aqueous oxidation of the Si-C bond of Si(OSiH3)3-CH3 (a cluster model of a low-k organosilicate) by HO2⁻, 3 further explicit waters, etchant at 1 mol/L, multistep oxidation by ωB97M-V/SMD//B3LYP-D4 (remark: this method missed its lab check; the change with temperature is unreliable; probably too high, as this functional overestimates saddles with a long O-O bond) → Gibbs free energy barrier at 80 °C (largest rise from the reactants or any preceding minimum) 131.0 kJ mol⁻¹, log10(k$_{Eyring}$/s⁻¹) per bond at 80 °C with 1 mol/L etchant -6.5
aqueous cleavage of the Si-N bond of Si(NHSiH3)2F-NHSiH3 (a cluster model of silicon nitride) by water (helped by NH4⁺), 3 further explicit waters, etchant at 1 mol/L, associative path by ωB97M-V/SMD//B3LYP-D4 (remark: this method missed its lab check; the change with temperature is unreliable; ωB97M-V's Si-N barriers are far below those from measured etch rates) → Gibbs free energy barrier at 80 °C (largest rise from the reactants or any preceding minimum) 81.5 kJ mol⁻¹, log10(k$_{Eyring}$/s⁻¹) per bond at 80 °C with 1 mol/L etchant 0.8